DFT results

LiCo2O4 (space group I41/amd)
functional: r2SCAN+U
mass per unit volume: 4.96 g/cc
energy above the convex hull of competing phases: 6 meV per atom